DFT results

Q: What does r2SCAN give for BaPbO2 (C2/c)?
A: The average volume per atom is 20 Å^3/atom.

Task: estimate the r2SCAN result for Pd6SmGe4 (P-6m2, no. 187).
Answer: bulk modulus K 151 GPa

Q: What does PBEsol give for Na<sub>2</sub>O<sub>2</sub> (P-62m)?
A: The magnetic moment per atom is 0.0 μB per atom.

Q: What does r2SCAN give for Ca<sub>7</sub>AgGe<sub>7</sub>PF<sub>48</sub> (R3)?
A: The average volume per atom is 14 Å^3/atom.

Q: What does r²SCAN+rVV10 give for GeOsSe (Pmn2<sub>1</sub>)?
A: The modulus of rigidity is 116 GPa and the modulus of elasticity is 281 GPa.

Q: What does r²SCAN+rVV10 give for Pr<sub>5</sub>Sb<sub>2</sub>Te<sub>2</sub> (P4/nmm)?
A: The heat of formation is -1.4 eV atom⁻¹.

Task: estimate the r2SCAN result for a neutral oxygen vacancy defect in Ti<sub>8</sub>ScNi<sub>4</sub>Mg<sub>3</sub>O<sub>24</sub> (R-3).
Answer: vacancy-induced change in total magnetic moment -2 Bohr magnetons

Q: What does r2SCAN give for Ni<sub>4</sub>Ti<sub>3</sub>Si<sub>4</sub> (Immm)?
A: The ρ is 5.79 g/cm3, the atomization energy per atom is 5.46 eV atom⁻¹ and the density of states at the Fermi level is 0.164 per eV per atom.

Task: estimate the r2SCAN result for Ti7C6N (Immm).
Answer: average volume per atom 10 Å^3/atom

Task: estimate the r²SCAN+rVV10 result for BiNaS<sub>2</sub> (C2/m).
Answer: ρ 5.31 g/cm3, decomposition energy ΔE<sub>d</sub> (compound minus competing phases) 11 meV atom⁻¹ and atomization energy per atom 3.33 eV atom⁻¹

Task: estimate the r²SCAN+rVV10 result for LiZn2AlS4 (Pc).
Answer: modulus of rigidity 29 GPa and modulus of elasticity 76 GPa

Q: What does r²SCAN+rVV10 give for ZnThAsN (R-3m)?
A: The ρ is 8.46 g/cm3, the decomposition energy ΔE<sub>d</sub> (compound minus competing phases) is 8 meV atom⁻¹ and the atomization energy per atom is 5.31 eV atom⁻¹.

Task: estimate the r2SCAN result for CrTa<sub>48</sub>Si<sub>15</sub> (P1).
Answer: modulus of rigidity 88 GPa and modulus of elasticity 232 GPa

Q: What does HSE06 give for SnPtSbS<sub>4</sub>Cl<sub>3</sub> (P-1)?
A: The computed smallest direct band-gap energy E<sub>g</sub>,dir is 2.50 eV.

Task: estimate the derived from HSE06, and from the study of doping limits (r²SCAN+rVV10, against HSE06's band edges) result for GaAl31Sb38 (R3).
Answer: separation of the n-type and p-type Fermi-level pinning energies 0.56 eV

Q: What does r2SCAN give for ZrNi4As2 (P42/mnm)?
A: The bulk modulus K is 187 GPa.

Q: What does vdW-DF-cx give for Bi<sub>3</sub>SbTeSe<sub>3</sub>S<sub>4</sub> (Cm)?
A: The average volume per atom is 26 Å^3/atom.

Task: estimate the r2SCAN result for Au<sub>4</sub>Cu<sub>6</sub>Pd<sub>2</sub>Y (Immm).
Answer: average volume per atom 15 Å^3/atom

Q: What does r²SCAN+rVV10 give for MgCuCsTe<sub>2</sub> (I-4m2)?
A: The average volume per atom is 31 Å^3/atom.

Task: estimate the r²SCAN+rVV10 result for Be<sub>4</sub>ON<sub>2</sub> (Fd-3m).
Answer: average volume per atom 7 Å^3/atom

Q: What does r2SCAN give for HfCa<sub>2</sub>O<sub>4</sub>(0 0 1) (Pbca)?
A: The electron affinity (semilocal DFT) is -0.02 eV and the depth of the valence band maximum below the vacuum level in semilocal DFT is 4.94 eV.

Q: What does r2SCAN give for NbHfO4 (P2_1/c, no. 14)?
A: The ρ is 7.55 g/cm3, the decomposition energy ΔE<sub>d</sub> (compound minus competing phases) is 90 meV atom⁻¹, the atomization energy per atom is 7.24 eV atom⁻¹ and the density of states at the Fermi level is 0.13 per eV per atom.

Task: estimate the r2SCAN result for Ca2ZnSi2O7 (P-421m).
Answer: heat of formation -3.0 eV atom⁻¹

Task: estimate the r²SCAN+rVV10 result for RbNa2Th6Mg8P8N6H (R3m).
Answer: ρ 5.29 g/cm3, decomposition energy ΔE<sub>d</sub> (compound minus competing phases) 7 meV atom⁻¹ and atomization energy per atom 4.88 eV atom⁻¹

Q: What does r2SCAN give for FeAuB (Cmcm)?
A: The magnetic moment per atom is 0.0 μB per atom.

Q: What does r2SCAN give for Al<sub>2</sub>InBO<sub>6</sub> (Pnma)?
A: The ρ is 4.91 g/cm3, the decomposition energy ΔE<sub>d</sub> (compound minus competing phases) is 56 meV atom⁻¹ and the atomization energy per atom is 6.02 eV atom⁻¹.

Q: What does r²SCAN+rVV10 give for rock-salt MgS?
A: The heat of formation is -1.7 eV atom⁻¹.
Experimentally, it has a formation enthalpy of -348 kJ/mol, or -1.8 eV/atom (niningerite, 298.15 K).

Task: estimate the HSE06 result for SnLa<sub>3</sub>LiTe<sub>3</sub> (Cc).
Answer: computed smallest direct band-gap energy E<sub>g</sub>,dir 0.31 eV

Task: estimate the r²SCAN+rVV10 result for Al<sub>8</sub>O<sub>7</sub>Cl<sub>8</sub> (P-1).
Answer: self-trapped hole (STH) level above E<sub>v</sub> 1.80 eV and stabilisation energy of the self-trapped hole relative to the delocalised hole 0.86 eV

Q: What does r2SCAN give for PbNi<sub>2</sub>Co<sub>15</sub> (Cmcm)?
A: The computed E<sub>gap</sub> is 0.0 eV.

Q: What does HSE06 give for SnSi<sub>2</sub>P<sub>3</sub> (P4/m)?
A: The computed E<sub>gap</sub> is 1.6 eV.

Q: What does HSE06 give for GaCuBa<sub>2</sub>S<sub>4</sub> (I-4)?
A: The computed E<sub>gap</sub> is 2.5 eV.